Nb5Al2C3 in R-3m | phonons alone in r2SCAN, at 300 K | mean free path of electrons at 300 K in r2SCAN, with any correction for spin-orbit coupling: 8.7 nm | phonon-limited resistivity at 300 K: 29.34 μΩ cm
NaS₂(001) surface in I4̄2d | r2SCAN | surface energy: 0.28 J/m2
RbAs in P2₁2₁2₁ | HSE06 | calculated band gap: 1.24 eV
Ga₂Co₅Fe in P4/mmm | revTPSS | volume: 11.1 Å³/atom
In₃Pb₂Cl₇ in Cmc2₁ | HSE06 | calculated band gap: 3.36 eV
ScNaCl₄ in Pbcn | r2SCAN | net moment: 0.00 μB/atom
Ruddlesden-Popper ZrBa₂O₄ | G₀W₀@r2SCAN (with r2SCAN's spin-orbit coupling added) | calculated least direct gap by G0W0 with spin-orbit coupling: 5.38 eV | calculated excess of the least direct gap over the band gap by G0W0 with spin-orbit coupling: 0.17 eV
Sn3Sb4 in R-3m | r2SCAN+rVV10 | energy of formation: 0.01 eV/atom
RhAgS₂ in R3m | r2SCAN+rVV10 | volume: 17.9 Å³/atom
PtSbTe in P2₁3 | r2SCAN | density: 10.26 g/cm³ | energy above competing phases: 51 meV/atom | cohesive energy: 3.93 eV/atom | states at Fermi level: 0.43 per eV per atom
SbTe₃ in P4/mmm | HSE06, intrinsic part, bands filled at 300 K | spin Hall conductivity in HSE06: -27 ħ/e S/cm | spin Hall conductivity in HSE06 with the spin along its own flow: 44 ħ/e S/cm
Y3GaS6 in Cmc21, (110) surface | r2SCAN+rVV10 | surface energy: 0.77 J/m2